Q: What does r²SCAN+D4 give for Al<sub>2</sub>InNP<sub>2</sub>(100) surface in Imm2 (d<sub>slab</sub> = 3.8 Å)?
A: The electron affinity χ is 3.29 eV.

Q: What does DFT-HSE06 give for I on the Br site (next to 3 Mn) in a sheet of Mn<sub>2</sub>PbBr<sub>6</sub> (1/18 substitution)?
A: The electron affinity χ is 3.14 eV.